First-principles data

compound & space group & system & functional & remark & result \\
\hline
Nb5Sb4 & I4/m & r2SCAN structure & r2SCAN+SOC + Boltzmann transport with a constant relaxation time & the same calculation in r2SCAN missed its lab check on Hall coefficients for a constant mean free path & ordinary low-field Hall coefficient RH for B ∥ a at 295 K (negative for electrons) -4.13 ×10⁻¹⁰ m³/C; RH (ordinary, B → 0, B ∥ c, T = 295 K, negative if electron-like) -14.1 ×10⁻¹⁰ m³/C; direction-averaged ordinary low-field Hall coefficient RH at 295 K (negative for electrons) -7.44 ×10⁻¹⁰ m³/C \\
bare Ru(0001) & - & reaction Ru(EtCp)2 → C14H17Ru* + H* (by C-H scission; Ru(EtCp)2 = bis(ethylcyclopentadienyl)ruthenium) at a full inhibitor layer of benzenethiol (bound by PhSH → C6H5* + S* + ½ H2; 1.9 per nm²), less one molecule per cell,, 1.57 nm² cell & r2SCAN+rVV10 & an unconfirmed saddle; the inhibitors move aside, over an unknown barrier & C–H distance of the forming or breaking bond in the activated complex 1.44 angstrom; H–Ru distance of the forming or breaking bond in the activated complex 1.70 angstrom; C–Ru distance of the forming or breaking bond in the activated complex 2.11 angstrom \\
amorphous 3:1:1 indium-gallium-zinc oxide & - & O atom (bonded to 2 In and 2 Ga; 3.80 Å from the defect) at an O vacancy holding two H (charge +2; as one H on metal and a hydroxyl; the missing O was bonded to 1 In and 3 Zn; nearest metals In at 2.0 Å, Zn at 2.1 Å, Zn at 2.3 Å, Zn at 2.8 Å and Zn at 3.1 Å) & HSE06 on r2SCAN geometries & such values missed their lab check; a learned potential made the glass & C_Q(¹⁷O) 3.95 MHz \\
gas-phase reaction La(OEt)3 → La(OEt)2 + OEt & - & - & PBE0-D3(BJ) & not checked against measurements & DH_298 (bond dissociation enthalpy) 423.4 kJ/mol; reaction entropy change at 298 K, 1 bar 164 J/(mol K) \\
Si & - & substitutional tin impurity (Sn_Si), at the chemical-potential limit giving the lowest formation energy, Δμ(Sn) = 0 eV, Δμ(Si) = 0 eV (elemental references) & r2SCAN with HSE06 band edges & not checked against measurements & formation energy at the VBM for charge state 0 0.66 eV; formation energy (EF = Eg/2) 0.66 eV \\
amorphous Si3N4 with 4.3 NH2 and 4.3 NH per nm² & - & reaction N-H* + HfI4 → N-HfI3* + HI at a full inhibitor layer of acetylacetone (enol) (bound by Hacac + NH2* → C5H7O2* + NH3; 3.4 per nm²), 1.16 nm² cell, gas at 10 Pa & transition-state theory on r2SCAN+rVV10 & not checked against measurements; from a constrained structure, not a true saddle; its edge-sharing tetrahedra may be unusually reactive; one patch of a glass that a learned potential made; other bonds change too; the slab has a lower form; with estimated vibrations & log10(A / s⁻¹) for the reaction from the adsorbed state at 250 °C 13.1; log10 of the forward rate constant from the adsorbed state (s⁻¹) at 250 °C -43.0 \\
CH3NH2 on (010)-oriented NiSi with a mixed Ni/Si terminating layer (crystal axes chosen so that b < a < c) & - & - & rev-vdW-DF2 & this method missed its lab check & ΔE_ads (negative for stable adsorption) -1.43 eV; formation energy E_f with respect to gaseous CH4, NH3 and H2 -0.39 eV \\
CHNH2* → NH2* + CH* on Al/Co-terminated CoAl(110) & - & - & r2SCAN+rVV10//rev-vdW-DF2 & the same calculation in rev-vdW-DF2 missed its lab check; the slab's lower magnetic state isn't used & forward activation barrier from the adsorbed reactant 0.70 eV \\
a single Ti adatom on bare AlN(10-10) & - & - & HSE06//r2SCAN+rVV10 & the same calculation in r2SCAN+rVV10 missed its lab check on barriers; the adatom is metastable, as it's lower once it enters or rearranges the surface; the program warned about an electronic state; assumes that the spin changes freely along the path & lowest-barrier direction's hop activation energy 0.675 eV \\
Mo2N & I41/amd & Ag on Mo's site & PBEsol on r2SCAN geometries & not checked against measurements; the host's order may not be its lowest; the perfect host can distort, which makes this less sure; may not be converged with the cell's size & solution energy of Ag relative to bulk Ag and bulk Mo 1.66 eV \\
interstitial O2 in an amorphous In–Ga–Zn oxide with atomic ratio In:Ga:Zn = 2:1:3 & - & charge -1, as a superoxide ion, with O bonded to Zn at 2.07 Å, Zn at 2.15 Å, and O bonded to Zn at 2.14 Å, Zn at 2.37 Å & r2SCAN & a learned potential made the glass & bond length d(O-O) 1.330 angstrom; harmonic frequency of the defect's highest localized mode with the host clamped 1153 cm⁻¹; mean Bader charge on those oxygen atoms -0.42 e \\
a-In-Ga-Zn-O (In:Ga:Zn = 1:1:4) containing an H_i defect & - & 156-atom supercell, sample 4 & r2SCAN + transition-state theory & a learned potential made the glass; not checked against measurements & isotope ratio of diffusion coefficients DH/DD at T = 100 °C 3.2; isotope ratio of diffusion coefficients DH/DD at T = 200 °C 2.3; isotope ratio of diffusion coefficients DH/DD at T = 300 °C 1.9; isotope ratio of diffusion coefficients DH/DD at T = 400 °C 1.7 \\
amorphous GaZnO_x (Ga/Zn = 5/1) & - & Ga atom (bonded to 4 O; to 5 O without the defect; 2.84 Å from the defect) at an O vacancy (charge +2; the missing O was bonded to 3 Ga; nearest metals Ga at 2.3 Å, Ga at 2.3 Å, Ga at 2.6 Å, Ga at 2.8 Å and Ga at 3.5 Å) & LAK on r2SCAN geometries & such values missed their lab check; a learned potential made the glass & ⁷¹Ga quadrupole coupling C_Q (eQV_zz/h) 18.3 MHz \\
amorphous 1:4:1 indium-gallium-zinc oxide & - & Ga atom (neighbours O at 1.86, 1.90, 1.94 and 2.10 Å; H at 1.67 Å; nearest metal Ga at 2.99 Å; 1.67 Å from the defect) at an O vacancy holding two H (charge +2; as one H on metal and a hydroxyl; the missing O was bonded to 1 In and 2 Ga; nearest metals Ga at 1.6 Å, Ga at 2.0 Å, In at 2.6 Å, Ga at 3.2 Å and Ga at 3.3 Å) & HSE06 ΔSCF on r2SCAN geometries & not checked against measurements; a learned potential made the glass; without the cell's charged background, about 0.2 eV higher per unit of positive charge & XPS chemical shift ΔEb of the Ga 2p level relative to its mean in the defect-free film -0.01 eV \\
polar orthorhombic (Pca21) ZrO2 with Ce on 6.25% of the cation sites & - & clamped to the polar phase's (001) plane at 0% biaxial strain, in its own lowest orientation, one quasi-random Zr30Ce2O64 cell & LDA & not checked against measurements & min(apc, bpc, cpc) 5.043 angstrom; intermediate pseudocubic lattice constant 5.059 angstrom; longest cell edge in the pseudocubic setting 5.229 angstrom \\
gas-phase reaction Ru(EtCp)(dmpd) + Si(NH2)4 → Ru(NHSi(NH2)3)(dmpd) + EtCpH & - & second reactant: a molecular model of an amino group; surface modeled: silicon nitride; EtCpH: 1-ethylcyclopentadiene, dmpd: 2,4-dimethylpentadienyl & ωB97X-D3(BJ) & the new group bends back onto the metal, which a surface may not allow & length of the newly formed Ru–N bond in the first product 1.96 angstrom; Mayer's bond order for the new ruthenium-nitrogen bond in the first-listed product 0.68; Hirshfeld atomic charge of ruthenium in product 1 0.36 e \\
(101) face of alpha-cristobalite SiO2 carrying 4.9 hydroxyls per square nanometre as single silanols & - & C atom (in C12H34HfN4; bonded to 3 H and C; one of 4 alike) of reacted Hf(NEtMe)4 (turned into C12H34HfN4 (with H2 from the slab, on O)), θ = 0.61 nm⁻² & HSE06 ΔSCF on r2SCAN+rVV10 geometries & not checked against measurements; other products may be lower & C 1s XPS chemical shift with respect to C bonded to 3 H and one C in gaseous tetrakis(ethylmethylamido)hafnium 1.01 eV \\
amorphous In-Ga-Zn oxide (In:Ga:Zn = 4:1:1) & - & O atom (bonded to 3 In; 3.02 Å from the defect) at interstitial H (charge -1; as a hydroxyl; nearest metals In at 2.4 Å, Zn at 2.5 Å, In at 2.5 Å, In at 2.8 Å and In at 2.9 Å) & r2SCAN & not checked against measurements; a learned potential made the glass; metals trap two of the electrons, and in HSE06 such forms are almost never as stable as charge +1; includes a lasting rearrangement of the glass; without the cell's charged background, about 0.2 eV higher per unit of positive charge; with the core hole its sign may differ & initial-state ΔBE(O 1s) vs. the O mean in the defect-free film -0.11 eV; initial-state oxygen 1s core-electron binding energy minus that of the same atom without the defect 0.06 eV \\
Xe–Lu pair (neutral atoms, isolated) & - & μ < 0 if Lu is δ−, lowest-energy electronic solution found & scalar-relativistic r2SCAN & - & permanent dipole moment (PDM) at R = 2.6 Å -2.95 D; permanent dipole moment (PDM) at R = 2.8 Å -2.66 D; permanent dipole moment (PDM) at R = 3 Å -2.27 D; permanent dipole moment (PDM) at R = 3.25 Å -1.74 D; permanent dipole moment (PDM) at R = 3.5 Å -1.26 D; permanent dipole moment (PDM) at R = 3.75 Å -0.85 D \\
RuAl(110) (clean surface) & - & surface Ru atom (bonded to 6 Al and 4 Ru, and to Cl and Mo of the adsorbate; 0.2 Å above the adsorbate-free surface's top heavy atom) beside reacted MoOCl4 (split into Cl3MoO (on Al and Ru) and Cl (on Al and Ru)), θ = 1.00 nm⁻² & r2SCAN+rVV10 & other products may be lower & min. Ru-Al bond distance 2.56 angstrom; distance from Ru to its farthest bonded Al neighbor 2.69 angstrom; smallest bond length d(Ru–Ru) 2.97 angstrom; maximum Ru–Ru bond length 3.09 angstrom; Ru(surface)-Cl(adsorbate) bond distance 2.40 angstrom; Ru(surface)-Mo(adsorbate) bond distance 2.90 angstrom \\
CaNiIn2 & No. 63 & r²SCAN geometry, a < c < b setting & LAK & - & G/A (ballistic) across (001) 0.604 ×10¹⁵ S/m²; G/A (ballistic) across (100) 0.525 ×10¹⁵ S/m²; G/A (ballistic) across (010) 0.376 ×10¹⁵ S/m²; G/A (ballistic) across (110) 0.514 ×10¹⁵ S/m²; G/A (ballistic) across (101) 0.544 ×10¹⁵ S/m²; G/A (ballistic) across (011) 0.561 ×10¹⁵ S/m² \\
cubic Y2O3 & - & yttrium–oxygen divacancy (V_Y–V_O), lowest-energy configuration for each charge state & DD-r2SCAN & the supercell may bias an open shell's anisotropy; not checked against measurements & lowest principal elastic dipole moment at charge -2 and EF = Ev (positive sign: defect expands the lattice) 5.3 eV; median eigenvalue of Pij for q = -2 and EF = Ev (positive = lattice expansion) 7.6 eV; largest elastic dipole eigenvalue at charge -2, Fermi energy at the valence-band maximum (positive if the lattice expands) 16.1 eV \\
amorphous 5:1:6 indium-gallium-zinc oxide & - & O atom (neighbours Zn at 1.95 Å (which has 4 O), Zn at 1.95 Å (4 O), Zn at 2.02 Å (4 O), In at 2.26 Å (6 O); 2.46 Å from the defect) at an O vacancy holding two H (charge +1; as two H on metals; the missing O was bonded to 2 In and 1 Ga; nearest metals Ga at 1.7 Å, In at 2.1 Å, Zn at 3.1 Å, In at 3.3 Å and Zn at 3.3 Å) & LAK on r2SCAN geometries & a learned potential made the glass; the structure isn't a minimum in HSE06; this form is never the stable one in HSE06 & s contribution to the local spin moment in the PAW sphere 0.005 electrons; p-orbital spin population in the atom's PAW sphere 0.102 electrons \\
OH-terminated a-MoO3 (4.1 OH/nm²) as a model for molybdenum native oxide & - & reaction O-H* + Mo(NtBu)2(NMe2)2 → O-Mo(NtBu)2(NMe2)* + HNMe2 (Mo(NtBu)2(NMe2)2 = bis(tert-butylimido)bis(dimethylamido)molybdenum), 10 Pa gas pressure, 1.46 nm² cell & transition-state theory on HSE06-D3(BJ)//r2SCAN+rVV10 & r2SCAN+rVV10 missed its lab check on sticking probabilities; an electron probably moves on adsorption; an upper limit; no saddle was found; one patch of a glass that a learned potential made; the adsorbed molecule is an ion & log10(r_net / s⁻¹) per site at 150 °C, competing reactions neglected 4.2; log10(r_net / s⁻¹) per site at 250 °C, competing reactions neglected 4.1; log10(r_net / s⁻¹) per site at 350 °C, competing reactions neglected 4.1; log10(r_net / s⁻¹) per site at 450 °C, competing reactions neglected 4.0 \\